Calculated properties

Within r²SCAN, NiOsF6 [R-3] (remark: the magnetic order is undecided) is found to have a magnetic moment of 0.00 μB/atom.
Within r²SCAN, the (100) surface of Hg2CdS3 [Imm2] is found to have a surface energy per unit area of 0.32 J/m2.